Calculations on a zinc substitutional on tin in rutile tin(IV) oxide (space group P42/mnm) (charge +1, spin 3/2, about Cs symmetry, nucleus: Sn with 6 O at 2.00 to 2.16 Å, 2.16 Å from the atom with the most spin, mean of 2 alike) with DD-PBE0 on HSE06 geometries (remark: a lower, rearranged state exists; the isotropic part lacks core polarization) yield an isotropic component of the tin-119 hyperfine tensor of 47.6 MHz and an A_dip(¹¹⁹Sn) (A∥ = A_iso + 2A_dip) of 2.10 MHz.